DFT results

compound & case & functional & remark & result \\
\hline
crystalline silicon (Fd-3m) doped to 1.5×10²¹ cm⁻³ with substitutional arsenic (3.12 atomic percent) & regularly spaced neutral dopants, constrained to the pristine r2SCAN cell, no SO coupling & TASK on r2SCAN geometries & the same calculation in HSE06 missed its lab check & calculated band-gap change ΔE$_{g}$ for jellium electron doping of the pure host to the same carrier concentration -0.034 eV; optical mass of the pristine host at the same free-electron density with compensating jellium 0.357 mₑ; unscreened plasma frequency of the undoped host with the same number of electrons in a jellium background 2.45 eV \\
crystalline germanium (Fd-3m) doped to 1.4×10²¹ cm⁻³ with substitutional phosphorus (3.12 atomic percent) & neutral dopants in a periodic supercell, undoped r2SCAN lattice parameters, without SOC, CBM taken at L & LAK on r2SCAN geometries & the same calculation in HSE06 missed its lab check & calculated band-gap change ΔE$_{g}$ for jellium electron doping of the pure host to the same carrier concentration -0.013 eV \\
Fd-3m Ge_(1−x)Tl_x with x = 1.56% (6.8×10²⁰ substitutional Tl atoms per cm³) & neutral dopants in a periodic supercell, undoped r2SCAN lattice parameters, without SOC, CBM taken at L & r²SCAN & the same calculation in HSE06 missed its lab check; the band edge that is followed isn't the host's outermost in this method & calculated change in E$_{g}$ on adding as many holes to the undoped host in jellium 0.008 eV \\
2H-MoSe2 (P63/mmc) with V on 2% of the Mo sites (3.2×10²⁰ cm⁻³) & bulk layered crystal, periodic array of neutral dopants, at the undoped r2SCAN+rVV10 lattice, no spin-orbit coupling & LAK on r2SCAN+rVV10 geometries & the same calculation in HSE06 missed its lab check & calculated change in E$_{g}$ on adding as many holes to the undoped host in jellium 0.001 eV; m*$_{opt}$ (undoped host + jellium, same hole concentration) 0.945 mₑ; unscreened intraband plasma energy ħω_p of the undoped host cell charged with an equal number of holes in jellium 0.686 eV \\
F-43m SiGe containing 2.2×10²⁰ cm⁻³ of In_Ge defects (0.926% of Ge sites) & ordered alloy supercell, periodic charge-neutral doping, pristine r2SCAN lattice constants, SOC not included & TASK on r2SCAN geometries & the same calculation in HSE06 missed its lab check & calculated change in E$_{g}$ on adding as many holes to the undoped host in jellium 0.005 eV; m*$_{opt}$ (undoped host + jellium, same hole concentration) 0.264 mₑ; unscreened intraband plasma energy ħω_p of the undoped host cell charged with an equal number of holes in jellium 1.06 eV \\
GaAs (F-43m) with Mg on 3.12% of the Ga sites (6.9×10²⁰ cm⁻³) & periodic array of neutral dopants, at the undoped r2SCAN lattice, no spin-orbit coupling & TASK on r2SCAN geometries & the same calculation in HSE06 missed its lab check & calculated change in E$_{g}$ on adding as many holes to the undoped host in jellium 0.009 eV; optical gap widening in a charged cell of the undoped host with as many holes and a uniform negative background 0.429 eV; m*$_{opt}$ (undoped host + jellium, same hole concentration) 0.402 mₑ; unscreened intraband plasma energy ħω_p of the undoped host cell charged with an equal number of holes in jellium 1.54 eV \\
Si$_{3}$Ge (P-4m2) with a substitutional As concentration of 2.5×10²⁰/cm³ (2.08% of Ge lattice sites) & ordered alloy supercell, periodic charge-neutral doping, pristine r2SCAN lattice constants, SOC not included & TASK on r2SCAN geometries & the same calculation in HSE06 missed its lab check & calculated band-gap change ΔE$_{g}$ for jellium electron doping of the pure host to the same carrier concentration -0.010 eV \\
ZnO:Lu (P63mc, [Lu] = 1.2×10²¹ cm⁻³, 2.78% of Zn sites) & regularly spaced neutral dopants, constrained to the pristine r2SCAN cell, no SO coupling & LAK on r2SCAN geometries & the same calculation in HSE06 missed its lab check & calculated band-gap change ΔE$_{g}$ for jellium electron doping of the pure host to the same carrier concentration -0.009 eV; optical bandgap increase of the undoped host with as many excess electrons in a homogeneous neutralizing background 1.313 eV; optical mass of the pristine host at the same free-electron density with compensating jellium 0.469 mₑ; unscreened plasma frequency of the undoped host with the same number of electrons in a jellium background 1.86 eV \\
F-43m SiGe containing 7.3×10²⁰ cm⁻³ of Bi_Ge defects (3.12% of Ge sites) & ordered alloy supercell, periodic charge-neutral doping, pristine r2SCAN lattice constants, SOC not included & HSE06 on r2SCAN geometries & this method missed its lab check & calculated band-gap change ΔE$_{g}$ for jellium electron doping of the pure host to the same carrier concentration -0.026 eV; optical mass of the pristine host at the same free-electron density with compensating jellium 0.358 mₑ; unscreened plasma frequency of the undoped host with the same number of electrons in a jellium background 1.68 eV \\
InAs (F-43m) with Mg on 3.12% of the In sites (5.6×10²⁰ cm⁻³) & periodic array of neutral dopants, at the undoped r2SCAN+rVV10 lattice, no spin-orbit coupling & LAK on r2SCAN geometries & the same calculation in HSE06 missed its lab check & calculated change in E$_{g}$ on adding as many holes to the undoped host in jellium 0.005 eV; optical gap widening in a charged cell of the undoped host with as many holes and a uniform negative background 0.357 eV; m*$_{opt}$ (undoped host + jellium, same hole concentration) 0.492 mₑ; unscreened intraband plasma energy ħω_p of the undoped host cell charged with an equal number of holes in jellium 1.25 eV \\
F-43m InAs with [Te_As] = 1.1×10²¹ cm⁻³ (6.25% of As sites) & without spin-orbit coupling, r2SCAN+rVV10 cell size and shape kept as before doping, periodically spaced neutral dopants & TASK on r2SCAN geometries & the same calculation in HSE06 missed its lab check & calculated band-gap change ΔE$_{g}$ for jellium electron doping of the pure host to the same carrier concentration -0.037 eV \\
Cl-substituted 2H-WS$_{2}$ (P63/mmc, 6.25% of the S sublattice, 2.3×10²¹ dopants/cm³) & periodically doped bulk layered solid, neutral dopants, cell held at the pristine r2SCAN+rVV10 size and shape, no spin-orbit interaction & HSE06 on r2SCAN+rVV10 geometries & this method missed its lab check & calculated band-gap change ΔE$_{g}$ for jellium electron doping of the pure host to the same carrier concentration -0.037 eV \\
SnO$_{2}$:H (P42/mnm, 1.04% of O sites, [H] = 5.7×10²⁰ cm⁻³) & regularly spaced neutral dopants, constrained to the pristine r2SCAN cell, no SO coupling & r²SCAN & the same calculation in HSE06 missed its lab check & calculated band-gap change ΔE$_{g}$ for jellium electron doping of the pure host to the same carrier concentration -0.003 eV; optical bandgap increase of the undoped host with as many excess electrons in a homogeneous neutralizing background 1.026 eV; optical mass of the pristine host at the same free-electron density with compensating jellium 0.344 mₑ; unscreened plasma frequency of the undoped host with the same number of electrons in a jellium background 1.52 eV \\
3C-SiC (F-43m) with B on 6.25% of the Si sites (3.0×10²¹ cm⁻³) & periodic array of neutral dopants, at the undoped r2SCAN lattice, no spin-orbit coupling & TASK on r2SCAN geometries & the same calculation in HSE06 missed its lab check & calculated change in E$_{g}$ on adding as many holes to the undoped host in jellium 0.082 eV; m*$_{opt}$ (undoped host + jellium, same hole concentration) 0.704 mₑ; unscreened intraband plasma energy ħω_p of the undoped host cell charged with an equal number of holes in jellium 2.43 eV \\
F-43m GaAs with [S_As] = 1.4×10²¹ cm⁻³ (6.25% of As sites) & regularly spaced neutral dopants, constrained to the pristine r2SCAN cell, no SO coupling & LAK on r2SCAN geometries & the same calculation in HSE06 missed its lab check & calculated band-gap change ΔE$_{g}$ for jellium electron doping of the pure host to the same carrier concentration -0.011 eV \\
Si$_{3}$Ge (P-4m2) with a substitutional In concentration of 7.5×10²⁰/cm³ (2.08% of Si lattice sites) & ordered alloy, periodic array of neutral dopants, site beside 2 Si and 2 Ge, at the undoped r2SCAN lattice, site symmetry mm2, no spin-orbit coupling & HSE06 on r2SCAN geometries & this method missed its lab check; another form is close in energy, and other methods may prefer it & calculated change in E$_{g}$ on adding as many holes to the undoped host in jellium -0.022 eV; m*$_{opt}$ (undoped host + jellium, same hole concentration) 0.343 mₑ; unscreened intraband plasma energy ħω_p of the undoped host cell charged with an equal number of holes in jellium 1.74 eV \\